{"compound": "In-Ga-Zn oxide (amorphous, 5:1:6 metal atomic ratio)", "system": "O atom (bonded to 1 In, 1 Ga and 1 Zn; 2.88 Å from the defect) at an O vacancy holding two H (charge +2; as one H on metal and a hydroxyl; the missing O was bonded to 4 Zn; nearest metals Zn at 1.9 Å, Zn at 1.9 Å, Zn at 2.0 Å, Zn at 2.0 Å and Ga at 3.6 Å)", "method": "r²SCAN", "remark": "not checked against measurements; a learned potential made the glass; without the cell's charged background, about 0.2 eV higher per unit of positive charge; with the core hole its sign may differ", "initial-state oxygen 1s core-electron binding energy minus its mean value in the film without defects [eV]": 0.15, "initial-state O 1s core-level binding energy shift relative to the same atom in the defect-free structure [eV]": 0.28}
{"compound": "In-Ga-Zn oxide (amorphous, 4:1:1 metal atomic ratio)", "system": "O atom (of a hydroxyl; neighbours In at 2.20 Å (which has 6 O), In at 2.21 Å (6 O), In at 2.38 Å (5 O); H at 0.967 Å; 0.97 Å from the defect) at interstitial H (charge +1; as a hydroxyl; nearest metals In at 2.6 Å, In at 2.7 Å, In at 2.7 Å, In at 3.0 Å and In at 3.1 Å), 1 eV broadening, energies calibrated against the measured ZnO peak", "method": "LAK with a full core hole on r2SCAN geometries", "remark": "such values missed their lab check; a learned potential made the glass", "photon energy at which the O K-edge absorption cross section first reaches 0.25 Mb [eV]": 532.94, "normalized first moment of the O K-edge XAS spectrum over 528–548 eV [eV]": 538.76, "oxygen K-edge absorption peak energy (1st of 3 peaks) [eV]": 535.2, "E_peak (O K-edge XAS, 2nd of 3 peaks) [eV]": 537.7, "O K-edge XAS peak energy E_peak (3rd of 3) [eV]": 541.1}
{"compound": "In-Ga-Zn oxide (amorphous, 3:2:1 metal atomic ratio)", "system": "H atom (of a hydroxyl; nearest O at 0.969 and 2.55 Å; its O has Ga at 2.04 Å (which has 5 O), In at 2.23 Å (6 O), In at 2.32 Å (6 O)) at interstitial H (charge -1; as a hydroxyl; nearest metals Ga at 2.5 Å, In at 2.7 Å, In at 2.9 Å, In at 2.9 Å and In at 3.0 Å)", "method": "r²SCAN", "remark": "such values missed their lab check, which had only other elements; a learned potential made the glass; it may ionize in a larger cell; metals trap two of the electrons, and in HSE06 such forms are almost never as stable as charge +1; includes a lasting rearrangement of the glass", "²H C_Q [MHz]": 0.292, "asymmetry ηQ of the quadrupole coupling tensor": 0.05}
{"compound": "the gas-phase ligand exchange WO(CH3)3F + Al(CH3)3 → WO(CH3)4 + Al(CH3)2F", "method": "PW6B95-D3(BJ)//ωB97X-D3(BJ)", "remark": "not checked against measurements", "molar reaction enthalpy ΔrH at T = 298 K [kJ/mol]": 1.2}
{"compound": "(001) surface of monoclinic ZrO2, hydroxylated with 7.5 bridging OH per nm²", "system": "reaction O-Ti(NMe2)3* + H2O → O-Ti(NMe2)2(OH)* + HNMe2 (co-reactant's ligand exchange; following O-H* + Ti(NMe2)4 → O-Ti(NMe2)3* + HNMe2; the grafted Ti is bonded to two O and one OH of the surface), calculated in a cell of 1.07 square nanometers", "method": "transition-state theory on RPBE//r2SCAN+rVV10", "remark": "r2SCAN+rVV10 missed its lab check on barriers; a higher saddle may lie on the way; a lower path may exist; the barrier may be largely the molecule's release from another site", "lg(r/s⁻¹) per vacant site for reaction from the gas phase at 100 °C and 1 Torr": -16.5, "lg(r/s⁻¹) per vacant site for reaction from the gas phase at 200 °C and 1 Torr": -12.6, "lg(r/s⁻¹) per vacant site for reaction from the gas phase at 300 °C and 1 Torr": -10.0, "lg(r/s⁻¹) per vacant site for reaction from the gas phase at 400 °C and 1 Torr": -8.1}
{"compound": "amorphous In-Ga oxide (In:Ga = 1:1)", "system": "O atom (bonded to 1 In and 2 Ga; 3.84 Å from the defect) at interstitial H (charge -1; as a hydroxyl; nearest metals Ga at 2.4 Å, Ga at 2.6 Å, Ga at 2.6 Å, In at 2.7 Å and In at 3.4 Å)", "method": "r²SCAN", "remark": "not checked against measurements; a learned potential made the glass; metals trap two of the electrons, and in HSE06 such forms are almost never as stable as charge +1; without the cell's charged background, about 0.2 eV higher per unit of positive charge; with the core hole its sign may differ", "initial-state oxygen 1s core-electron binding energy minus its mean value in the film without defects [eV]": 0.36, "initial-state O 1s core-level binding energy shift relative to the same atom in the defect-free structure [eV]": 0.07}
{"compound": "ordered Ga0.25Al0.75P", "space_group": "#215", "system": "gallium-site sodium, atomically ordered alloy", "method": "DD-RSH-CAM", "upper limit of the stable charge-state range [e]": 1, "lowest stable defect charge state [e]": -2}
{"compound": "amorphous Ga-Zn oxide (Ga:Zn = 2:1)", "system": "Zn atom (bonded to 4 O; 3.26 Å from the defect) at an O vacancy holding one H (charge +1; as H on metal; the missing O was bonded to 2 Ga and 1 Zn; nearest metals Ga at 1.7 Å, Zn at 1.8 Å, Ga at 3.0 Å, Zn at 3.3 Å and Ga at 3.5 Å)", "method": "r²SCAN", "remark": "such values missed their lab check; a learned potential made the glass", "⁶⁷Zn quadrupolar coupling constant C_Q [MHz]": 24.0, "asymmetry ηQ of the quadrupole coupling tensor": 0.18}